| Crystal | Case | Functional | Remark | Average first-shell distance around magnesium [angstrom] | Shift of Mg away from its nominal lattice site [angstrom] | net magnetic moment per dopant [μ_B] | Average bond length of the replaced host atom before doping [angstrom] |
|---|---|---|---|---|---|---|---|
| SiGe (F-43m) with Mg on 1.56% of the Ge sites (3.7×10²⁰ cm⁻³) | ordered alloy, periodic array of neutral dopants, at the undoped r2SCAN lattice, site symmetry -43m | DFT (r2SCAN) | not checked against measurements | 2.527 | 0.00 | 0.84 | 2.402 |